Calculated properties

r2SCAN gives LaFe9Si4 in I4/mcm, #140 an electrons per atom (filled shells, Si 3p) of 3.2 and a band centre from the Fermi level (filled shells, Si 3p) of -4.00 eV.
r2SCAN predicts that TmPdGa in Pnma, #62 has an electrons per atom (filled shells, Tm 5d) of 2.0, a band centre from the Fermi level (filled shells, Tm 5d) of -2.64 eV, an electrons per atom (filled shells, Pd 4d) of 9.2, a band centre from the Fermi level (filled shells, Pd 4d) of -3.67 eV, an electrons per atom (filled shells, Ga 4s) of 1.2 and a band centre from the Fermi level (filled shells, Ga 4s) of -6.72 eV.
r2SCAN gives Sc4Rh3Pd in P4/mmm an electrons per atom (filled shells, Sc 3d) of 1.8, a band centre from the Fermi level (filled shells, Sc 3d) of -2.72 eV, an electrons per atom (filled shells, Rh 4d) of 8.4, a band centre from the Fermi level (filled shells, Rh 4d) of -2.98 eV, an electrons per atom (filled shells, Pd 4d) of 9.3 and a band centre from the Fermi level (filled shells, Pd 4d) of -3.78 eV.
r2SCAN predicts that BaPtSn2 in R-3m, #166 has an electrons per atom (filled shells, Sn 5p) of 3.0 and a band centre from the Fermi level (filled shells, Sn 5p) of -2.75 eV.
r2SCAN+rVV10 predicts that Cs2KBi2Cl9 in P321 has an electrons per atom (filled shells, Cs 5p) of 6.0, a band centre from the valence band top (filled shells, Cs 5p) of -6.70 eV, an electrons per atom (filled shells, K 3p) of 6.0, a band centre from the valence band top (filled shells, K 3p) of -12.49 eV, an electrons per atom (filled shells, Bi 6s) of 2.0 and a band centre from the valence band top (filled shells, Bi 6s) of -9.01 eV.
r2SCAN predicts that Hf4Ti2Al3C3 in C2/c, #15 has an electrons per atom (filled shells, C 2p) of 3.3 and a band centre from the Fermi level (filled shells, C 2p) of -3.45 eV.
r2SCAN predicts that Pt8Ga3Ge in Pm, #6 has an electrons per atom (filled shells, Ge 4s) of 1.4, a band centre from the Fermi level (filled shells, Ge 4s) of -10.07 eV, an electrons per atom (filled shells, Ge 4p) of 2.7 and a band centre from the Fermi level (filled shells, Ge 4p) of -5.29 eV.
r2SCAN+rVV10 gives RbAuI2Cl2 in P21/c, #14 an electrons per atom (filled shells, Rb 4p) of 6.0, a band centre from the valence band top (filled shells, Rb 4p) of -9.71 eV, an electrons per atom (filled shells, Au 5d) of 9.2, a band centre from the valence band top (filled shells, Au 5d) of -4.01 eV, an electrons per atom (filled shells, I 5p) of 5.3 and a band centre from the valence band top (filled shells, I 5p) of -1.26 eV.